With AM05, we obtain for hexagonal LiSrP (P6̄m2) a calculated smallest direct gap of 1.071 eV.